Calculated properties

Q: What does PBE give for the (11-20) surface plane of ordered Sc₀.₅In₀.₅N in P3m1 (7.1 Å film) (remark: doubtful: it includes the strain energy of another functional's geometry)?
A: The γ_surf is 1.41 J/m2.

Q: What does PET-OMAD-S (machine-learned potential) give for the (11-20) surface plane of Pb₃SSeTe in P3m1 (4.4 Å film)?
A: The γ_surf is 0.25 J/m2.

Task: estimate the PBE result for the (010) surface plane of ZrHf₄C₂N₃ in Imm2 (6.9 Å film).
Answer: γ_surf 1.55 J/m2

Q: What does CHGNet 0.3.0 (machine-learned potential) give for the (110) surface plane of L21 InAu₂Lu (7.4 Å film)?
A: The γ_surf is 0.39 J/m2.

Task: estimate the LDA result for the (11-20) surface plane of BaSi₂ (barium disilicide) in P6/mmm (12.3 Å film) (remark: doubtful: it includes the strain energy of another functional's geometry).
Answer: γ_surf 0.57 J/m2

Experiment gives ZnSe (F-43m) a surface energy of 0.6 J/m² ((110) face, fracture energy, fracture experiments).
Q: What does PBEsol+D3(BJ) give for the (10-10) surface plane of wurtzite zinc selenide (3.5 Å film) (remark: doubtful: it includes the strain energy of another functional's geometry)?
A: The γ_surf is 0.61 J/m2.

Task: estimate the MACE-MPA-0 (machine-learned potential) result for the (11-20) surface plane of NbMnAs₂ in P-3m1 (3.4 Å film).
Answer: γ_surf 0.86 J/m2

Task: estimate the PBEsol result for the (11-20) surface plane of ordered In₀.₅Ga₀.₅Te in R-3m (6.3 Å film).
Answer: γ_surf 0.40 J/m2